- Hf6CuAg5 (Cmm2): r²SCAN electronic density of states near the Fermi level (within about 0.4 eV) 0.486 states/eV per atom